DFT results

In experiments on Be (P63/mmc), the shear modulus is 147 GPa, the Young's modulus is 287 GPa (298 K, I-70 grade), the C11 is 292 GPa (single crystal), the C12 is 26.7 GPa (hcp, single crystal) and the C13 is 14 GPa (single crystal, 298 K, adiabatic). beryllium [P6_3/mmc] was studied in PBEsol, where its density of states within about 0.2 eV of the Fermi energy equals 0.067 states/eV per atom, its arithmetic mean of the Voigt and Reuss shear moduli equals 156.8 GPa, its VRH-averaged elastic modulus E equals 330.8 GPa, its C11 equals 308.8 GPa, its C12 equals 32.37 GPa and its C13 equals 13.21 GPa.

Within HSE06@PBE, the magnesium cadmium zinc oxide MgCdZn2O4 [Amm2] (uniaxially strained by +1.6% along [010], zero transverse strain) is found to have a calculated smallest direct gap of 2.255 eV.

the yttrium indium gallium oxide YInGa2O6 [R3] was studied in MACE-MPA-0 (machine-learned potential), where its K0 equals 161 GPa.

ScInTiSiO7 [P1] (in the ScInGeSiO7 lattice) was studied in HSE06, where its calculated smallest direct gap equals 5.268 eV.

Within PBEsol, CeRuPO [P4/nmm] (at 10 GPa) is found to have a volume change of -6.519 %.

Ti2PBr [P-6m2] ((0001)-plane biaxial strain: -1%) was studied in PBE, where its out-of-plane strain normal to (0001) equals 0.537 %.

Within PBEsol, the lanthanum ruthenium aluminum oxide La2RuAlO6 [I4/m] (+1.5% (001) biaxial strain, out-of-plane dimension fixed) is found to have a magnetic moment per atom of 0.10 μ_B/atom.

the Ta-W compound TaW [Amm2] was studied in PBE, where its density of states within about 0.2 eV of the Fermi energy equals 0.719 states/eV per atom.

Within GW (G₀W₀@PBE), MoSTe [R3m] is found to have a calculated bandgap energy of 0.57 eV.

the indium gallium selenide InGaSe3 [R32] was studied in PBEsol, where its volume per atom equals 23.4 A^3/atom.

Within MACE-MPA-0 (machine-learned potential), TaBi2SbO10 [P4mm] (remark: doubtful: it relaxed to a cell whose proportions differ from the given one's by over 8%) is found to have a lowest ω_opt(Γ) (< 0 if imaginary) of -142.2 cm-1.

MoSSe [P6_3mc] (+2.4% (0001) biaxial strain, out-of-plane dimension fixed) was studied in MACE-MPA-0+D3(BJ) (machine-learned potential), where its lowest ω_opt(Γ) (< 0 if imaginary) equals 15.69 cm-1.

the tungsten titanium vanadium oxide WTiV2O8 [P2/m] (ε_[001] = +3%, uniaxial) was studied in PBE, where its density of states within about 0.4 eV of the Fermi energy equals 0.458 states/eV per atom, its spin polarisation near the Fermi level equals 77.88 %, its largest on-site spin moment equals 1.396 μB, its strain-induced change in total energy equals 4.548 meV per atom and its axial stress under uniaxial loading (tensile positive) equals 4.905 GPa.

Ba2ZrPbO6 [P4/mmm] was studied in LDA, where its ΔHf equals -2.93 eV per atom.

the zirconium titanium vanadium nitride ZrTi4V2N7 [R3m] ((0001)-plane biaxial strain: +1%) was studied in PBE, where its density of states within about 0.4 eV of the Fermi energy equals 0.554 states/eV per atom and its avg. in-plane stress (+ = tension) equals 4.835 GPa.

Within PBE0@PBE, ordered KCl0.5Br0.5 [R-3m] ((0001)-plane biaxial strain: -1%) is found to have a calculated smallest direct gap of 6.610 eV.

In3GaP3As [R3m] was studied in MACE-MPA-0+D3(BJ) (machine-learned potential), where its volume per atom equals 25.2 A^3/atom.

Sc4HfZrSi2O14 [Cm] was studied in PBEsol, where its average electron effective mass equals 2.18 mₑ.

Within PBE, wurtzite InN [P63mc] (-1% biaxial strain in the (10-10) plane) is found to have a lowest ω_opt(Γ) (< 0 if imaginary) of 82.94 cm-1.

PbSiGe2 [P3m1] (-0.75% uniaxial strain along [11-20]) was studied in SevenNet-l3i5 (machine-learned potential), where its volume per atom equals 27.8 A^3/atom.

8H-zinc sulfide (ε_[0001] = +3%, uniaxial) was studied in r2SCAN, where its strain-induced change in total energy equals 6.809 meV per atom and its axial stress under uniaxial loading (tensile positive) equals 3.732 GPa.

Within PET-MAD-S 1.6 (machine-learned potential), Sn8SSe3Te4 [C2/m] is found to have a K0 of 43 GPa.

KFe2As2 [I4/mmm] was studied in WC, where its magnetic moment per atom equals 0.29 μ_B/atom.

the hafnium tungsten molybdenum nitride HfW2MoN2 [P4mm] was studied in LDA, where its theoretical density equals 15.28 g cm⁻³, its mean nearest-neighbour (NN) spacing equals 2.143 Å, its unit-cell parameter a equals 3.072 Å, its cell length c equals 7.719 Å and its d_avg (Mo site to first-shell neighbours) equals 2.058 Å.

In the lab, unstrained CdS (sphalerite, F-43m) shows a band gap of 2.4 eV. Within HSE06, zinc-blende cadmium sulfide (ε_[111] = +2%, uniaxial) is found to have a calculated smallest direct gap of 1.689 eV.

the barium zirconium titanium oxide Ba2ZrTiO6 [Pmm2] (ε_[100] = +1.6%, uniaxial) was studied in rigid-ion Morse (force field) (remark: doubtful), where its volume per atom equals 14.0 A^3/atom.

Within LDA, Al8Te3Se2S3 [P4mm] (remark: doubtful: it includes the strain energy of another functional's geometry) is found to have a ΔHf of -0.25 eV per atom.

In2AlN2Sb [P3m1] was studied in PBE+D3(BJ) (remark: doubtful), where its density of states within about 0.2 eV of the Fermi energy equals 0.244 states/eV per atom.

the tantalum niobium nitride Ta2NbN3 [P-6] (+1% (10-10) biaxial strain, out-of-plane dimension fixed) was studied in LDA (remark: doubtful), where its density of states within about 0.2 eV of the Fermi energy equals 0.112 states/eV per atom.

Within PBEsol, the nickel lead carbide NiPbC [F-43m] is found to have a lowest ω_opt(Γ) (< 0 if imaginary) of -164.7 cm-1.

In experiments on SiO2 (P3221), the electronic permittivity is 2.4 (α-quartz). α-quartz SiO2 [P3221] was studied in PBE, where its ε∞ (isotropic average) equals 2.464.

Within PET-OMat-S (machine-learned potential), TiPtS2Se2 [Pm] (remark: doubtful: it includes the strain energy of another functional's geometry) is found to have a ΔHf of -0.72 eV per atom.